A surface Ta atom (bonded to 2 H and 10 Ta, and to 2 C of the adsorbate; 0.2 Å above the adsorbate-free surface's top heavy atom) beside reacted MgCp2 (split into C10H8Mg (on Ta) and 2 × H (on Ta)) on bare Ta(110) (coverage 0.81 per nm²) was studied in r2SCAN on r2SCAN+rVV10 geometries (remark: other products may be lower), where its net Bader charge of the tantalum atom in the ground state equals 0.62 e and its Bader charge on core-ionised Ta, counting the hole's positive charge equals -0.07 e.
A surface Ta atom (bonded to 4 N, and to Cl of the adsorbate; 0.7 Å below the adsorbate-free surface's top heavy atom) beside reacted SiCl2 (split into ClSi (on N and Ta) and Cl (on Ta)) on clean cubic TaN(100) in a distorted geometry (coverage 0.65 per nm²) was studied in r2SCAN on r2SCAN+rVV10 geometries (remark: the thin slab distorts; the surface is metastable, as it has a lower form; includes a rearrangement of the slab; other products may be lower), where its net Bader charge of the tantalum atom in the ground state equals 1.57 e and its Bader charge on core-ionised Ta, counting the hole's positive charge equals 1.04 e.